{"compound": "the aqueous cleavage of the In-P bond of InCl2(H2O)-PH2 (a cluster model of InP) by acid hydrolysis with H3O⁺", "system": "3 further explicit waters, etchant at 1 mol/L, hydrolysis", "method": "LC-ωPBE-D3(BJ)/SMD//B3LYP-D4", "remark": "this method missed its lab check; the metal has fewer neighbors than in many solids, so may react far more easily than its film; the metal may hold too few waters; ωB97M-V's barriers on metals are below measured ones", "Gibbs free energy barrier at 25 °C (largest rise from the reactants or any preceding minimum) [kJ mol⁻¹]": 62.6, "log10 of the pseudo-first-order Eyring rate constant per bond in s⁻¹ at 25 °C and 1 mol/L etchant": 1.8}
{"compound": "single Na atom on unsupported 1H-phase MoS2 monolayer with a Mo vacancy and three of the S atoms bonded to it also missing, cut from the upper face", "system": "at the first-order saddle point of the penetration path", "method": "r2SCAN+rVV10", "deformation energy of the sheet [eV]": 1.44}
{"compound": "amorphous In-Ga-Zn oxide (In:Ga:Zn = 5:1:6)", "system": "13 O atoms (those within 4 Å of the defect) at an O vacancy holding one H (charge +1; as H on metal; the missing O was bonded to 2 In and 2 Zn; nearest metals Zn at 2.0 Å, In at 2.2 Å, Zn at 2.2 Å, In at 2.3 Å and Ga at 3.7 Å)", "method": "r2SCAN meta-GGA", "remark": "not checked against measurements; a learned potential made the glass; without the cell's charged background, about 0.2 eV higher per unit of positive charge", "average initial-state O 1s core-level binding energy shift relative to the same atoms in the defect-free structure [eV]": 0.11}
{"compound": "h-boron nitride", "space_group": "P6_3/mmc, no. 194", "system": "C_N-H_i, at the measured lattice, charge 0, C3v symmetry, local vibrational mode: the only one, mainly a stretch of C-H", "method": "r2SCAN meta-GGA", "H→D isotope shift of the defect's harmonic vibrational frequency [cm^-1]": -800.3, "harmonic frequency ratio r = ω(H)/ω(D) for deuterium substitution of the defect's hydrogen": 1.370, "harmonic isotopic shift Δν relative to ¹²C on ¹³C labeling of the defect's C atom [cm^-1]": -7.3}